First-principles data

Compound	System	Theory	Remark	Length of the new Al-O bond in the product [Å]
a-HfO2 slab with 6.7 surface OH per nm²	reaction O-H* + AlMe2(OiPr) → O-AlMe2* + iPrOH (AlMe2(OiPr) = isopropoxodimethylaluminium), surface cell area 1.19 nm²	r2SCAN+rVV10	one patch of a glass that a learned potential made	1.86